Calculated properties

Q: What does optB88-vdW give for the Hf_Ti defect in TiN (1 in 16)?
A: The density of states within about 0.4 eV of the Fermi level is 0.413 states/eV per atom.

Q: What does rev-vdW-DF2 give for Si3C2Sn (P3m1)?
A: The density of states within about 0.2 eV of the Fermi level is 0.056 states/eV per atom.